Simulation summary

Compound	Symmetry	System	Functional	Remark	Result
cubic Y2O3	Ia-3	Al on Y's site next to N on O's site, charge +3, on the Y site with 6 O at 2.25 to 2.33 Å, atom: Y with 5 O at 2.15 to 2.31 Å and 1 N at 2.65 Å, 2.4 Å from the defect	PBEsol ΔSCF on r²SCAN geometries	such values missed their lab check, which had only other elements	Y 3d BE shift referenced to the same crystallographic site in the pristine host 0.92 eV; Y 3d core-level binding energy shift relative to the average over Y sites in the perfect crystal 0.89 eV
m-hafnium oxide	-	nearest-neighbor S_O–Y_Hf pair, charge +1, on the O site with 3 Hf at 2.04 to 2.14 Å, atom: Y with 6 O at 2.12 to 2.32 Å and 1 S at 2.71 Å, part of the defect	PBEsol ΔSCF on r²SCAN geometries	such values missed their lab check, which had only other elements	Y 3d XPS chemical shift vs. Y on the Hf site (q = -1) 0.74 eV